With LDA, we obtain for wurtzite Zn0.67Mg0.33O with S on 4.17% of the anion sites (stress-free, one quasi-random Zn32Mg16O46S2 cell, uniform polarization reversal through the layered hexagonal structure) (remark: the same calculation in r2SCAN+rVV10 missed its lab check; real films switch at far lower fields) an intrinsic coercive field from the path's steepest slope (forward) of 12.9 MV/cm and an intrinsic coercive field from the path's steepest slope (backward) of 11.9 MV/cm.